Calculated properties

Compound & Symmetry & Case & Functional & Result \\
\hline
LaAuZn2Sn & I4mm & - & vdW-DF3-opt1 & DOS within ~0.2 eV of E$_F$ 0.412 states/eV per atom \\
LuNi$_2$Si$_2$ & I4/mmm, tetragonal & +2% [100] uniaxial strain & SOGGA & volume 14.1 Å³ per atom \\
SrPdZnGa & R3m, rhombohedral & - & r²SCAN & electron-phonon resistivity at 300 K 26.5 μΩ cm \\
In2Ga2Se3Te & Cm & -1% biaxial strain in the (100) plane & HSE06+D3(BJ) & lowest optical phonon frequency at Γ (imaginary shown as negative) 45.07 cm^-1 \\